amorphous InGaZnO₄, O atom (bonded to 1 In and 3 Zn; 2.66 Å from the defect) at an O vacancy holding two H (charge +2; as one H on metal and a hydroxyl; the missing O was bonded to 1 Ga and 3 Zn; nearest metals Zn at 1.8 Å, Zn at 1.9 Å, Zn at 2.7 Å, Ga at 3.1 Å and In at 3.4 Å) / r2SCAN (remark: such values missed their lab check; a learned potential made the glass; the sign means little, as η is near 1) / ¹⁷O quadrupole coupling constant (C_Q): 1.81 MHz / quadrupolar asymmetry parameter η_Q: 0.91